rock-salt scandium monoselenide, +1% biaxial strain in the (001) plane | DFT (r2SCAN) | density of states within about 0.2 eV of the Fermi level 0.622 states/eV per atom | mean Fermi velocity 6.473 10⁵ m/s | energy relative to the unstrained cell 2.926 meV/atom | mean in-plane stress, positive in tension 2.199 GPa
W₇Ag (space group C2/m) | SCAN+rVV10 | density of states within about 0.2 eV of the Fermi level 0.442 states/eV per atom
HfPd₂Zn (space group P6₃/mmc) | DFT (r2SCAN) | density of states within about 0.2 eV of the Fermi level 0.483 states/eV per atom
SrMg₂Si₂ (space group I4/mmm) | hybrid DFT (HSE06) | density of states within about 0.2 eV of the Fermi level 0.183 states/eV per atom
W2IrPt (space group Pmm2) | DFT (PBEsol) | density of states within about 0.2 eV of the Fermi level 0.474 states/eV per atom | mean Fermi velocity 5.556 10⁵ m/s | shear modulus (Hill average) 196.9 GPa | Young's modulus (Hill average) 496.8 GPa | Drude plasma energy (mean over directions) 5.415 eV | resistivity times mean free path, ρλ (mean over directions) 10.36 10⁻¹⁶ Ω m²
In₃BN₂P₂ (space group P4̄m2), -0.75% biaxial strain in the (001) plane | DFT (PBEsol) | density of states within about 0.2 eV of the Fermi level 0.131 states/eV per atom | energy relative to the unstrained cell 0.965 meV/atom | mean in-plane stress, positive in tension -1.181 GPa
HfZrGeN (space group P6̄m2), on the lattice of HfZrSnN | DFT (r2SCAN) | density of states within about 0.2 eV of the Fermi level 0.385 states/eV per atom
MoRhAl (space group Imm2), on the lattice of MoRhCu | DFT (PBEsol) | density of states within about 0.2 eV of the Fermi level 0.612 states/eV per atom | mean Fermi velocity 4.147 10⁵ m/s | Drude plasma energy (mean over directions) 5.082 eV | resistivity times mean free path, ρλ (mean over directions) 9.382 10⁻¹⁶ Ω m²
Li₂BaSbP (space group I4mm), on the lattice of Li2BaAsP | DFT-LDA | density of states within about 0.2 eV of the Fermi level 0.119 states/eV per atom
WNbC (space group P3̄m1) | hybrid DFT (HSE06) | density of states within about 0.2 eV of the Fermi level 0.326 states/eV per atom
La₂Ni₂GaAs (space group P6̄m2) | DFT (PBEsol) | density of states within about 0.2 eV of the Fermi level 0.779 states/eV per atom | shear modulus (Hill average) 12.57 GPa | Young's modulus (Hill average) 36.08 GPa | elastic constant C11 132.8 GPa | elastic constant C12 107.1 GPa | elastic constant C13 67.67 GPa
L12 Fe₃Ga | hybrid DFT (HSE06) | density of states within about 0.2 eV of the Fermi level 0.518 states/eV per atom | spin polarisation near the Fermi level -50.94 % | largest spin moment on one atom 2.928 μB; vs experiment: Fe3Ga (Fm-3m): ordered moment 2.18 μB (for Fe, 298 K, site D)
W₂Cr₃Fe (space group Amm2), on the lattice of W2Cr3Mo | optB88-vdW | density of states within about 0.2 eV of the Fermi level 1.042 states/eV per atom | spin polarisation near the Fermi level 32.57 % | largest spin moment on one atom 1.813 μB
HfSeTe (space group P3m1), +3% biaxial strain in the (0001) plane | DFT-LDA | density of states within about 0.2 eV of the Fermi level 0.200 states/eV per atom | mean Fermi velocity 3.420 10⁵ m/s | mean in-plane stress, positive in tension 2.893 GPa
La2PSe (space group P4/mmm), on the lattice of La2AsSe | DFT (PBEsol) | density of states within about 0.2 eV of the Fermi level 0.400 states/eV per atom | mean Fermi velocity 6.435 10⁵ m/s | Drude plasma energy (mean over directions) 4.073 eV | Drude plasma energy (in the basal plane) 4.054 eV | Drude plasma energy (along c) 4.112 eV | resistivity times mean free path, ρλ (mean over directions) 20.19 10⁻¹⁶ Ω m²
Zn₂PbO₄ (space group Cmmm) | DFT (PBEsol) | density of states within about 0.2 eV of the Fermi level 0.118 states/eV per atom
RbTaF3 (space group Pm-3m), -0.75% biaxial strain in the (001) plane | hybrid DFT (HSE06) | density of states within about 0.2 eV of the Fermi level 0.895 states/eV per atom | energy relative to the unstrained cell 0.178 meV/atom | mean in-plane stress, positive in tension -0.483 GPa
SrNiSiN (space group P4/nmm), on the lattice of SrNiGeN | DFT (r2SCAN) (remark: doubtful) | density of states within about 0.2 eV of the Fermi level 0.290 states/eV per atom
GeSe₂ (germanium(IV) selenide) (space group I4/mcm) | DFT (PBEsol) | density of states within about 0.2 eV of the Fermi level 0.137 states/eV per atom
LaSnC (space group P4/nmm) | DFT (PBEsol) | density of states within about 0.2 eV of the Fermi level 0.638 states/eV per atom | Drude plasma energy (mean over directions) 5.100 eV | Drude plasma energy (in the basal plane) 5.854 eV | Drude plasma energy (along c) 3.079 eV | resistivity times mean free path, ρλ (mean over directions) 12.23 10⁻¹⁶ Ω m² | resistivity times mean free path, ρλ (in the basal plane) 9.619 10⁻¹⁶ Ω m²
Ti₄GaSn (space group P6̄m2), -4.5% biaxial strain in the (11-20) plane | optB88-vdW | density of states within about 0.2 eV of the Fermi level 0.948 states/eV per atom | energy relative to the unstrained cell 55.17 meV/atom | mean in-plane stress, positive in tension -12.93 GPa
Ti₂PtAl₃ (space group P3m1) | MS-PBEl | density of states within about 0.2 eV of the Fermi level 0.553 states/eV per atom
Zr₂Co (space group I4/mmm), on the lattice of Ti2Co | r2SCAN+SOC | density of states within about 0.2 eV of the Fermi level 0.831 states/eV per atom
La₃AlO (space group Pm3̄m), +2.25% shear strain between [110] and [001] | LDA+SOC | density of states within about 0.2 eV of the Fermi level 0.643 states/eV per atom
Y₂AsTe (space group R3̄m), on the lattice of Y2PTe | DFT-LDA | density of states within about 0.2 eV of the Fermi level 0.341 states/eV per atom | mean Fermi velocity 6.789 10⁵ m/s
half-Heusler MgNiSb (space group F-43m) | DFT (r2SCAN) | density of states within about 0.2 eV of the Fermi level 0.467 states/eV per atom | mean Fermi velocity 6.881 10⁵ m/s | Drude plasma energy (mean over directions) 5.891 eV | resistivity times mean free path, ρλ (mean over directions) 10.47 10⁻¹⁶ Ω m²
Co₂RhAl₃ (space group Cmmm), on the lattice of Ru2RhAl3 | DFT (PBEsol) | density of states within about 0.2 eV of the Fermi level 0.537 states/eV per atom
Cd2AgZn (space group Pm) | DFT (PBEsol) | density of states within about 0.2 eV of the Fermi level 0.241 states/eV per atom | shear modulus (Hill average) 15.80 GPa | Young's modulus (Hill average) 44.55 GPa | Drude plasma energy (mean over directions) 7.766 eV | resistivity times mean free path, ρλ (mean over directions) 11.10 10⁻¹⁶ Ω m² | Poisson's ratio (Hill average) 0.410
Y₂IrPdC (space group P4/mmm) | DFT (PBEsol) | density of states within about 0.2 eV of the Fermi level 0.421 states/eV per atom | shear modulus (Hill average) 59.07 GPa | Young's modulus (Hill average) 154.5 GPa | elastic constant C11 221.6 GPa | elastic constant C12 49.07 GPa | elastic constant C13 65.55 GPa
V₂SSeTe₂ (space group P3m1) | hybrid DFT (HSE06) | density of states within about 0.2 eV of the Fermi level 0.321 states/eV per atom | spin polarisation near the Fermi level 48.78 % | largest spin moment on one atom 1.722 μB
MgYAuAg (space group F4̄3m) | hybrid DFT (HSE06) | density of states within about 0.2 eV of the Fermi level 0.528 states/eV per atom | mean Fermi velocity 7.310 10⁵ m/s
Li₇P (space group Fm3̄m) | MN15-L | density of states within about 0.2 eV of the Fermi level 0.413 states/eV per atom